Computed values

compound  space group  system  functional  E_surf [J/m^2]
w-boron nitride(112̄0) surface  -  11.5 Å film  non-SCC DFTB+LJ (tight binding)  1.5
PtNiSi₂(1 0 0) surface  Pmn2₁  3.5 Å film  PET-OMat-S (machine-learned potential)  1.4